Simulation summary

DFT (r2SCAN) predicts that Ba4CoNb3O12 in R-3m, no. 166 (remark: the magnetic order is undecided) has a net moment of 0.02 μB per atom.